monoclinic Rb₂ZrCl₂I₄ [C2/m] was studied in GGA-PBEsol (remark: without LO-TO splitting), where its highest Γ-point phonon frequency equals 309 cm-1.
Within PET-MAD-S 1.6 (machine-learned potential), the Cu3Au-type PtCu₃ (111) surface (8.5 Å thin film) is found to have a γ_surf of 1.70 J m-2.